Simulation summary

We ran r2SCAN meta-GGA on CrAl (P4/nmm) and found that its N(E) within ~0.4 eV of E_F is 0.499 states/eV per atom.

When CsBrClF (P63mc) is calculated with r²SCAN+D4, the calculated band-gap energy is 3.23 eV.

We ran DFT (PBEsol) on an AgCu3(110) slab (Imma, #74) (7.9 Å film) and found that its surface energy σ is 1.64 J m-2.

When the (11-20) surface of NiSnBi (R-3m) (6.4 Å film) is calculated with HSE06 hybrid DFT, the work function φ is 4.59 eV.

When Al substituting for In in Nb2InC MAX phase (P63/mmc) (1 in 8) is calculated with MACE-MPA-0 (machine-learned potential), the ΔE_sub is -0.21 eV.

We ran r2SCAN meta-GGA on In substituting for Ga in WNi6Ga (P4/mmm) (1 in 4) and found that its length of lattice vector a is 3.586 Å, its lattice parameter c is 7.174 Å, its mean dopant-site bond length (CN = 12) is 2.600 Å and its relative change in mean atomic volume is 1.716 %.

When a CuSiAsS(11-20) slab (R3m, #160) (3.8 Å film) is calculated with HISS, the EA is 3.82 eV.

When Cl at the S position (Cl_{S}) (site 2 of 3) in Cd5S3Te2 (R3m, #160) (1 in 12) is calculated with DFT-LDA (remark: doubtful: it includes the strain energy of another functional's geometry), the ΔE_sub is 0.22 eV.

When a neutral vacancy on the Te sublattice (V_{Te}) (next to 3 Mg and 1 Zn) in MgZn4S3Te2 (Cm, #8) (30-atom cell, from the pure elements) is calculated with SCAN+rVV10 (remark: doubtful: it includes the strain energy of another functional's geometry), the defect formation energy is 2.12 eV.

We ran r2SCAN meta-GGA on a neutral vacancy on the Ag sublattice (V_{Ag}) (9-fold site) in Mg6YAg4 (P-6m2, #187) (33-atom cell) and found that its mean outward relaxation of the nearest neighbours around the defect is -0.080 Å and its largest displacement magnitude among host-lattice atoms is 0.177 Å.

When Co2Cu5Al (R-3m, #166) is calculated with EAM (force field), the elastic tensor component C44 is 25.63 GPa and the ν (Hill average) is 0.338.

We ran DFT (PBEsol) on CrCdO6I (P312, #149) (remark: not the ground state) and found that its minimum optical phonon frequency ω_min at the Γ point (imaginary modes negative) is 118.9 1/cm.

We ran r2SCAN meta-GGA on a neutral vacancy on the Cu sublattice (V_{Cu}) in a sheet of Cu2CrS4 (28-atom cell) and found that its EA is 5.50 eV.

When a SnPtO4(110) slab (I41md, #109) (6.9 Å film) is calculated with HSE06 hybrid DFT, the calculated smallest direct gap is 1.575 eV.

When a Ni2Cu(001) slab (C2/c, #15) (10.1 Å film) is calculated with PBEsol+DMFT, the largest long-lived d-shell local moment in the paramagnetic state is 0.482 μ_B, the max. d-shell μ_inst is 1.022 μ_B and the quasiparticle mass renormalization is 2.688.

When a neutral H interstitial (H_{i}) in Ca2MnSbO6 (C2/m, #12) (40-atom cell) is calculated with r²SCAN+rVV10 (remark: not the ground state), the total magnetic moment per cell is 17 μ_B and the maximum atom-resolved spin moment is 3.713 μ_B.

When an AgNiS2(11-20) slab (P63/mmc, #194) (6.6 Å film) is calculated with MACE-MPA-0 (machine-learned potential), the surface energy σ is 0.43 J m-2.

We ran AK13 on neutral antisite Te on the Pb sublattice (Te_{Pb}) (site 5 of 6) in Pb6Cd2SeTe7 (Pm, #6) (32-atom cell) and found that its calculated largest E_g near the Fermi energy is 0.837 eV and its calculated occupied-unoccupied gap is 0.837 eV.

When Y3Pd2Zn (P4/mmm, #123) is calculated with r²SCAN+rVV10, the N(E) within ~0.4 eV of E_F is 0.635 states/eV per atom.

We ran DFT (PBEsol) on Cd at the Tl position (Cd_{Tl}) (site 1 of 2) in Tl6SI4 (P4/mnc, #128) (1 in 24) and found that its ΔE_sub is 1.09 eV.

When a (100)-oriented film of ScMnSi (about 8 Å thick (on the ordered crystal's own axes), with Fe for the outermost Mn) is calculated with PBEsol+DMFT, the largest long-lived d-shell local moment in the paramagnetic state is 1.477 μ_B, the max. d-shell μ_inst is 2.385 μ_B and the quasiparticle mass renormalization is 2.821.

We ran r2SCAN meta-GGA on a Lu2ZrO5(001) slab (Cmcm, #63) (16.1 Å film) and found that its EA is 1.07 eV.

We ran r²SCAN+D3(BJ)-ATM on the (010) surface of Ga2Ge2O7 (P21/c) (4.9 Å film) and found that its VBM depth below vacuum is 8.00 eV.

When Sr3SeTeS (C2/m) is calculated with DFT-LDA (remark: doubtful), the conduction-band effective mass is 0.39 m_e.

We ran r2SCAN meta-GGA on neutral antisite Cu on the Sc sublattice (Cu_{Sc}) (next to 2 Cu) in Sc5Cu2 (C2/c, #15) (28-atom cell, Cu-rich) and found that its defect formation energy is 0.35 eV.

When a ZrIrGa2(110) slab (Cmcm, #63) (7.7 Å film) is calculated with HSE12s, the N(E) within ~0.2 eV of E_F is 0.395 states/eV per atom.

We ran r2SCAN meta-GGA on Ag at the Pt position (Ag_{Pt}) in LaPtCu4 (P-6m2, #187) (1 in 6) and found that its length of lattice vector a is 5.195 Å, its lattice parameter c is 4.184 Å, its mean dopant-site bond length (CN = 6) is 2.615 Å and its relative change in mean atomic volume is 0.629 %.

When a CaMg2Cu4(100) slab (I4/mmm, #139) (9.9 Å film) is calculated with SG4, the work function φ is 3.89 eV.

We ran r2SCAN meta-GGA on Mn at the Fe position (Mn_{Fe}) in FeF3 (I41/amd, #141) (1 in 8) and found that its ΔE_sub is -0.82 eV.

When SnTe5 (P2/m, #10) is calculated with PET-MAD-S 1.6 (machine-learned potential), the shear modulus (VRH average) is 11.49 GPa, the Hill-averaged Young's modulus is 30.81 GPa, the ν (Hill average) is 0.342, the longitudinal wave velocity of the polycrystalline aggregate is 2.740 km/s, the transverse elastic wave velocity in the polycrystal is 1.344 km/s and the Debye temperature from elastic constants is 140.2 K.

When Ba3SrSeTe3 (Amm2, #38) is calculated with r2SCAN meta-GGA, the bulk modulus is 33 GPa.

We ran HSE06 hybrid DFT on In substituting for Pd (next to 3 Ga and 6 La) in LaPdGa (P-62m) (11.1% In) and found that its N(E) within ~0.4 eV of E_F is 0.503 states/eV per atom.